DFT results

[r²SCAN] initially clean Mo(110) surface with F at a coverage of 3.6 × 10¹⁴ cm⁻², recoil ejection of MoF from the surface, kick along the outward normal to the group MoF as a whole with ligands that it shared with its neighbours, which has 10 Mo-Mo and 2 F-Mo bonds to the surface and whose Mo lies 1.43 Å below the highest atom, 0.84 nm² cell at 0 K: ⟨d(Mo-Mo)⟩ to the surface before the kick = 2.88 Å, ⟨d(F-Mo)⟩ to the surface before the kick = 2.23 Å, Mo-F bond length within the group before the kick = 2.30 Å, total Bader charge of the group before recoil = -0.58 e, q(Mo) of the kicked atom (Bader partitioning, before recoil) = 0.15 e, avg. Bader charge (bonded Mo neighbors, pre-kick) = 0.08 e